## Ti5Te (100) (space group Cmmm, orthorhombic), 8.1 Å film
GGA-PBEsol results
specific surface energy: 1.58 J m-2

## CrIr (space group P4/mmm, tetragonal)
TASK results
mean carrier speed at the Fermi energy: 4.808 10⁵ m/s

## Fe2B2O5 (space group P-1, triclinic), neutral antisite Fe on the B sublattice (Fe_{B}) (site 1 of 2), 36-atom cell
LDA results
density of states within about 0.4 eV of the Fermi energy: 0.404 states/eV per atom
electron spin polarization in an energy window around EF: -78.31 %
net spin magnetic moment per cell: 37 Bohr magnetons
maximum spin magnetic moment on a single atom: 3.757 Bohr magnetons

## Ti5Sn2 (space group C2/m, monoclinic), substitutional Sc on the Ti site (Sc_{Ti}) (site 1 of 3), 1 in 20
HISS results
density of states within about 0.4 eV of the Fermi energy: 0.531 states/eV per atom

## Cs2PtF4Br2 (space group I4/mmm, tetragonal)
PET-MAD-S 1.6+D3(BJ) (machine-learned potential) results
incompressibility: 19 GPa

## Al4HfZr2C6 (space group R-3m, rhombohedral), neutral Zr self-interstitial (Zr_{i}), 52-atom cell
GGA-PBEsol results
density of states within about 0.4 eV of the Fermi energy: 0.076 states/eV per atom

## ordered GaP0.25Sb0.75 (space group R3m, rhombohedral)
LDA results
density of states within about 0.4 eV of the Fermi energy: 0.063 states/eV per atom

## Ba2RhNi (space group R3m, rhombohedral), neutral Ba vacancy (V_{Ba}) (site 1 of 2), 28-atom cell
r²SCAN results
density of states within about 0.4 eV of the Fermi energy: 1.094 states/eV per atom
electron spin polarization in an energy window around EF: 0.79 %
net spin magnetic moment per cell: 3.468 Bohr magnetons
maximum spin magnetic moment on a single atom: 0.102 Bohr magnetons

## HfS2Cl2 (space group C2/m, monoclinic)
rev-vdW-DF2 results
average electron effective mass: 1.02 m_e

## beta-MoSi2, substitutional Gd on the Mo site (Gd_{Mo}), 1 in 9
PBEsol+SOC results
computed E_gap (HOMO-LUMO): 0.000 eV

## PdGa5 (space group I4/mcm)
r2SCAN+rVV10 results
remark: doubtful
density of states within about 0.4 eV of the Fermi energy: 0.216 states/eV per atom

## NaCu4S4 (11-20) (space group P-3m1, trigonal), 5.6 Å film
CHGNet 0.3.0 (machine-learned potential) results
specific surface energy: 0.22 J m-2

## ZnGa2O4 spinel, substitutional Ti on the Zn site (Ti_{Zn}), 1 in 4
BEEF-vdW results
remark: doubtful: it includes the strain energy of another functional's geometry
substitution energy E_sub: -0.60 eV

## BeZn4S3Te2 (space group R3m), (11-20) surface, 3.9 Å film
HSE12s results
IP: 6.47 eV

## Heusler UNi2In (110), 9.0 Å film
GGA-PBEsol results
density of states within about 0.2 eV of the Fermi energy: 1.858 states/eV per atom
electron spin polarization in an energy window around EF: 57.46 %
maximum spin magnetic moment on a single atom: 1.915 Bohr magnetons

## Sc3Zr2Co2, (001)-cut slab, about 15 Å thick (on the ordered crystal's own axes), with Y for the outermost Sc
LDA+SOC results
computed E_gap: 0.00 eV

## Pd5AuAl6 (space group P2/m, monoclinic), substitutional In on the Pd site (In_{Pd}) (site 2 of 3), 1 in 20
r²SCAN results
a: 4.370 angstrom
b: 6.141 angstrom
unit-cell parameter c: 6.892 angstrom
⟨dNN⟩ (dopant site, 8-fold coordination): 2.814 angstrom
per-atom volume change ΔV/V0: 1.377 %

## ScPt2Ag (space group I4/mmm), Ta substituting for Sc, 1 in 8
PET-MAD-S 1.6 (machine-learned potential) results
substitution energy E_sub: 1.45 eV

## Fe3PtNi2 (space group P4/mmm), (110) surface, 3.6 Å film
LDA results
net magnetization: 1.83 μ_B/atom

## ScRh4Ga3 (space group R-3m, rhombohedral)
SCAN+rVV10 results
density of states within about 0.4 eV of the Fermi energy: 0.311 states/eV per atom

## TaSe2, substitutional Cl on the Se site (Cl_{Se}) in a sheet, 1 in 24
HSE06 results
computed E_gap (HOMO-LUMO): 0.000 eV

## SrCa3Sn4O12 (space group Pm, monoclinic), substitutional In on the Sn site (In_{Sn}) (site 2 of 2), 1 in 8
DD-r2SCANH results
computed widest gap in the density of states around EF: 3.667 eV
computed E_gap (HOMO-LUMO): 1.167 eV
net spin magnetic moment per cell: 1 Bohr magnetons
maximum spin magnetic moment on a single atom: 0.540 Bohr magnetons

## KBiSe2 (11-20) (space group R3m, rhombohedral), 6.3 Å film
HLE16 results
IP: 5.37 eV

## Ta2VO6 (space group C2/m, monoclinic)
TM results
remark: doubtful
reciprocal of the direction-averaged inverse hole effective mass: 6.427 m_e

## CaPdSeO6 (11-20) (space group P312, trigonal), 7.5 Å film
GGA-PBEsol results
specific surface energy: 1.39 J m-2

## SrScAgSeTe2 (010) (space group Cmcm, orthorhombic), 14.1 Å film
r²SCAN results
electron affinity (EA): 2.13 eV

## Co2Pt2NiAl (110) (space group P4mm, tetragonal), 7.6 Å film
LDA results
density of states within about 0.2 eV of the Fermi energy: 1.331 states/eV per atom
maximum spin magnetic moment on a single atom: 1.988 Bohr magnetons

## ZrNi6Si4 (space group P-6m2)
HSE06 results
elastic stiffness c44: 110.4 GPa
ν_VRH: 0.306

## Cu4MnTe4 (space group I-42m), Fe substituting for Mn, 1 in 4
sX-LDA results
net spin magnetic moment per cell: 14.81 Bohr magnetons
maximum spin magnetic moment on a single atom: 4.594 Bohr magnetons

## NbW2Mo8 (100) (space group C2/m, monoclinic), 16.8 Å film
GGA-PBEsol results
specific surface energy: 3.82 J m-2

## Pt2Ni (001) (space group I4/mmm, tetragonal), 16.5 Å film
HSEsol results
remark: doubtful
WF: 5.76 eV

## V2IrCoGe2 (space group Pm, monoclinic), substitutional Ni on the Ir site (Ni_{Ir}) (site 3 of 4), 1 in 8
HSE06 results
computed widest gap in the density of states around EF: 1.156 eV
computed E_gap (HOMO-LUMO): 0.000 eV